Benchmark for CeOBr (P4/nmm)

Lattice constant a. Calculations give 3.978 Å with GGA-PBEsol. In the lab it is 4.138 Å.

Lattice constant c. Calculations give 7.673 Å with GGA-PBEsol. In the lab it is 7.487 Å.